Calculated properties

According to DFT-r2SCAN, Hf$_{0.5}$Zr$_{0.5}$O$_2$ in the centrosymmetric orthorhombic Pbcn structure with lanthanum substituting for 12.5% of the cations and fluorine for 6.25% of the anions (0 GPa, Hf$_{14}$Zr$_{14}$La$_4$O$_{60}$F$_4$ quasirandom supercell, single configuration) (remark: not checked against measurements) has a shortest edge of the pseudocubic cell of 5.081 Å, a middle edge of the pseudocubic cell of 5.256 Å and a longest edge of the pseudocubic cell of 5.641 Å.

According to harmonic transition-state theory on rev-vdW-DF2, CH$_3$C(CH)NC* dissociation into CH$_3$CCH* and CN* on the Ni/Si-terminated NiSi(111) surface (remark: this method missed its lab check on barriers; the surface itself rearranges) has a log10 of the forward rate constant in s⁻¹ (200 °C) of 5.2, a log10 of the forward rate constant in s⁻¹ (300 °C) of 6.7 and a log10 of the forward rate constant in s⁻¹ (400 °C) of 7.7.

According to r²SCAN+rVV10//rev-vdW-DF2, the elementary step SiH$_4$* + Cl* → SiH$_3$* + HCl* on Cu(111) (remark: not checked against measurements) has a reaction energy (each species adsorbed separately) of 0.99 eV.

According to r²SCAN+rVV10, a free-standing (011) film of 12 cation layers cut from polar orthorhombic (Pca21) Hf0.5Zr0.5O2 (polar axis c, Hf and Zr in alternate planes, 1×2 cell, with 1 × (O²⁻ added on the positive face and O²⁻ taken off on the negative face) per 75 Å² cell) (remark: not checked against measurements) has a mean cation Bader charge in cation layer 7 (counted from the polarization's positive face) of 2.67 e, a mean cation Bader charge in cation layer 8 (counted from the polarization's positive face) of 2.67 e, a mean cation Bader charge in cation layer 9 (counted from the polarization's positive face) of 2.67 e, a mean cation Bader charge in cation layer 10 (counted from the polarization's positive face) of 2.66 e, a mean cation Bader charge in cation layer 11 (counted from the polarization's positive face) of 2.66 e and a mean cation Bader charge in cation layer 12 (counted from the polarization's positive face) of 2.60 e.

According to PBEsol ΔSCF on r²SCAN+rVV10 geometries, a surface Ru atom (bonded to 9 Ru, and to N of the adsorbate; level with the adsorbate-free surface's top heavy atom; one of 2 alike) beside the adsorbed product of the step SiMe3* → SiMe2* + Me* (earlier: SiMe3(NMe2) dissociates at its bond to NMe2) on bare Ru(0001) slab (areal coverage of 0.99 per square nanometer) (remark: its lab check passed, but had no case like this; the product may have lower forms) has a core-level Ru 3d5/2 binding energy (from the Fermi level, calibrated to one measured line) of 279.82 eV and a core-level Ru 3d5/2 binding-energy shift (relative to the substrate's own line) of -0.17 eV.

At the r²SCAN+rVV10 level, an N atom (in C4H12NSi; bonded to 2 C and Si; accepting an H bond from O) of the adsorbed product of the step O-H* + SiH2(NEt2)2 → O-SiH2(NEt2)* + HNEt2 on low-cristobalite SiO$_2$ (101) facet terminated by single silanols at 4.9/nm² (areal coverage of 0.61 per square nanometer) (remark: the product may have lower forms) shows a shortest bond length N-C of 1.48 Å, a longest bond length N-C of 1.49 Å, a bond length N-Si of 1.75 Å, a hydrogen-bond length from H to its acceptor (accepted from O) of 1.65 Å and a height above the adsorbate-free surface's top heavy atom of 1.7 Å.

At the r²SCAN-D4/SMD//B3LYP-D4 level, the breaking of the Ge-O bond in a cluster model of GeO$_2$, GeCl(OH)$_2$-OGeH$_3$, on reaction with HF$_2$⁻ in the aqueous phase (3 additional explicit water molecules, 1 M etchant, associative mechanism) (remark: this method missed its lab check) shows a Gibbs energy barrier at 25 °C (largest rise from the reactants or any minimum reached first) of 34.5 kJ/mol and a log10 of the Eyring rate per bond in s⁻¹ (25 °C, 1 mol/L of etchant) of 6.8.

At the LAK on r²SCAN geometries level, an O atom (bonded to 2 In and 1 Zn; 2.94 Å from the defect) at an O vacancy holding one H (charge -1; as H on metal; the missing O was bonded to 2 Ga and 1 Zn; nearest metals Zn at 1.4 Å, Ga at 1.4 Å, Ga at 2.0 Å, Zn at 3.4 Å and Zn at 3.7 Å) in InGaZnO$_4$ quenched into the amorphous state at 3 K ps⁻¹ (remark: such values missed their lab check; a learned potential made the glass; it may ionize in a larger cell; metals trap two of the electrons, and in HSE06 such forms are almost never as stable as charge +1) shows a quadrupole coupling C_Q of ¹⁷O of 5.59 MHz.

According to r²SCAN ΔSCF on r²SCAN+rVV10 geometries, an O atom (bonded to C, and to Rh of the surface; accepting an H bond from O) of intact adsorbed hexafluoroacetylacetone (enol) on bare Rh(111) (coverage 1.01 per nm²) (remark: not checked against measurements) has a core-level O 1s binding-energy shift (relative to O bonded to C in gaseous Hhfac, after adding the adsorbate-free surface's work function) of -3.40 eV, an initial-state part of the O 1s shift (relative to O bonded to C in gaseous Hhfac, after adding the adsorbate-free surface's work function) of -0.25 eV and a final-state (screening) part of the O 1s shift (relative to O bonded to C in gaseous Hhfac, after adding the adsorbate-free surface's work function) of -3.15 eV.

According to B3LYP-D4/C-PCM with 12 explicit outer waters, the [MoO$_3$(H$_3$SiO$_4$)$_2$(H$_2$O)]²⁻ anion in water (octahedral, singlet, ligand bound by 2 O, protonated at O ×6; ligand, in any protonation state: silicate) has a mean bond length from Mo to the ligand's O of 2.118 Å, a mean bond length from Mo to oxo of 1.760 Å, a mean bond length from Mo to water of 2.492 Å, a number of hydrogen bonds donated to the outer waters of 4 and a number of hydrogen bonds accepted from the outer waters of 8.

At the DFT-r2SCAN level, a Zn atom (bonded to 4 O; 1.99 Å from the defect) at an O vacancy (charge +2; the missing O was bonded to 1 In and 3 Zn; nearest metals Zn at 2.0 Å, Zn at 2.0 Å, Zn at 2.3 Å, In at 2.7 Å and In at 3.3 Å) in non-crystalline In-Zn oxide of metal composition In:Zn = 2:1 (remark: not checked against measurements; a learned potential made the glass; without the cell's charged background, about 0.2 eV higher per unit of positive charge; with the core hole its sign may differ) shows an initial-state Zn 1s binding-energy shift (relative to its element's mean in the defect-free film) of 0.20 eV and an initial-state Zn 1s binding-energy shift (relative to the same atom without the defect) of 0.26 eV.

At the DD-r²SCAN level, Os on Si's site in beta-Si3N4 (P63/m) (net spin 2 μB at charge -4 and 1 μB at charge -5, in a metastable form at charge -4) (remark: one charge is never the lowest (negative U); an unsure charge correction; from an extrapolated curve; such barriers missed their lab check, and real ones can be far lower) shows a classical capture barrier from the configuration-coordinate curves (electron capture at charge -4) of 0.62 eV.

At the HSE06-D3(BJ)//r²SCAN+rVV10 level, the reaction O-H* + MoO2Cl2 → O-MoO2Cl* + HCl at a full inhibitor layer of acetic acid (bound by AcOH + OH* → C2H3O2* + H2O; 4.1 per nm²), less one molecule per cell, on amorphous TiO$_2$ with 4.1 OH/nm² (A = 1.46 nm² per cell) (remark: not checked against measurements; one patch of a glass that a learned potential made) shows a transition-state energy (relative to the separated reactants) of -0.40 eV, an activation barrier (from the adsorbed state) of 0.79 eV, a shift of the transition-state energy by the inhibitor (inhibited less uninhibited surface, each at its best site) of 0.67 eV, a reaction energy (from the separated reactants to the adsorbed products) of -0.90 eV and a reaction energy (from the separated reactants to the separated products) of -0.56 eV.

According to scalar-relativistic r²SCAN, a pair of neutral Na and Cd atoms in vacuum (Na → Cd (at rest), vs. E$_{lab}$, classical scattering on the repulsive part of V(r), lowest state found) (remark: not checked against measurements) has a nuclear stopping cross section (at 120 eV) of 122 eV Å², a nuclear stopping cross section (at 361 eV) of 215 eV Å², a nuclear stopping cross section (at 1205 eV) of 351 eV Å² and a nuclear stopping cross section (at 3614 eV) of 498 eV Å².

According to HSE06 on r²SCAN geometries, an O atom (bonded to 2 In, 1 Ga and 1 Zn; 3.76 Å from the defect) at interstitial H (charge -1; as a hydroxyl; nearest metals Zn at 2.4 Å, In at 2.7 Å, In at 2.8 Å, Ga at 2.8 Å and Ga at 3.0 Å) in amorphous mixed oxide of indium, gallium and zinc in the atomic proportions 1:3:2 (remark: such values missed their lab check; a learned potential made the glass; it may ionize in a larger cell; metals trap two of the electrons, and in HSE06 such forms are almost never as stable as charge +1; the sign means little, as η is near 1) has a quadrupole coupling C_Q of ¹⁷O of -3.10 MHz.

At the ωB97M-V/SMD//B3LYP-D4 level, acid hydrolysis of the Hf–N bond by aqueous H$_3$O⁺ in the Hf(OH)$_3$-NH$_2$ cluster model of an oxidized hafnium nitride surface (hydrolysis in 1 M etchant with 3 extra explicit solvent waters) (remark: this method missed its lab check; includes the metal's uptake of water; the metal may hold too few waters) shows an electronic energy of the reactant complex relative to the separated reactants of -213.1 kJ/mol, an electronic energy of the transition state relative to the separated reactants (Hf-N breaks) of -153.5 kJ/mol and an electronic energy of the product complex relative to the separated reactants of -199.1 kJ/mol.

At the rev-vdW-DF2//r²SCAN+rVV10 level, initially bare InP(110), after adsorbing 2.0 HF per nm² (1.47 nm² cell) (remark: a rebuilt layer, which a real surface needn't reach; r2SCAN+rVV10 missed its lab check on level shifts) shows a shift of the vacuum level from the unmodified surface (against the potential deep in the slab) of -0.16 eV.

At the PBE0-D3(BJ)//ωB97X-D3(BJ) level, the gas-phase dissociation Ru(cod)(CO) → Ru(cod) + CO (cod: 1,5-cyclooctadiene) (remark: not checked against measurements) shows a bond dissociation energy at 0 K of 1.84 eV.

According to rev-vdW-DF2, the reaction SiHF$_3$(a) → SiHF$_2$(a) + F(a) on RhSi(011) in the MnP structure with Si termination (axes b < a < c) (remark: this method missed its lab check; only an estimate, as no saddle converged; the top lies below the separated reactants or products) has an activation barrier from the adsorbed reactant of -0.05 eV and an energy of the transition state relative to the gas-phase reactant of -0.29 eV.

According to DFT-PBEsol, ZrO$_2$:Sn (18.8 cat%) in the monoclinic P21/c phase (0 GPa, Zr$_{26}$Sn$_6$O$_{64}$ quasirandom supercell, single configuration) has a mean static permittivity (at fixed strain) of 20.7, a lowest principal static permittivity (at fixed strain) of 16.6, a middle principal static permittivity (at fixed strain) of 21.0 and a highest principal static permittivity (at fixed strain) of 24.5.

According to rev-vdW-DF2 on r²SCAN+rVV10 geometries, one iridium atom on free-standing monolayer 1H-WS$_2$ with a vacancy of one tungsten and all its six sulfur neighbours (remark: the same calculation in r2SCAN+rVV10 missed its lab check; the empty opening is metastable) has a binding energy (at its deepest site, against the free atom, positive if bound) of 9.26 eV and an energy relative to an adatom on the pristine sheet (at its deepest site) of -6.18 eV.

At the binary-encounter-Bethe (BEB) theory on Hartree-Fock orbitals with an ωB97M-V threshold level, gaseous CoHCl2 (name: dichlorohydridocobalt) (remark: not checked against measurements; Hartree-Fock's electronic state may differ from DFT's) shows a total electron-impact ionization cross section at 100 eV of 9.06 Å², a total electron-impact ionization cross section at 200 eV of 7.39 Å², a total electron-impact ionization cross section at 500 eV of 4.52 Å² and a total electron-impact ionization cross section at 1000 eV of 2.80 Å².

At the DFT-PBEsol level, wurtzite AlN with Mg on 33.3% of the cation sites and Ta on 16.7% of the cation sites (stress-free, one quasi-random Al24Mg16Ta8N48 cell, single domain) (remark: the same calculation in r2SCAN+rVV10 missed its lab check; functionals disagree widely) shows a piezoelectric constant d33,f of a clamped film (along c) of 30.65 pm/V.

At the r²SCAN on rescaled RPBE geometries level, vacancy-trapped fluorine in Ni (No. 225) (FM, F–Ni CN = 9, incl. E$_f$(vacancy), μ_F from HF less the released H$_2$) (remark: not checked against measurements; this functional tends to overestimate metals' moments) shows a solution energy (without zero-point energy) of 3.06 eV and a solution energy (with zero-point energy from RPBE) of 2.97 eV.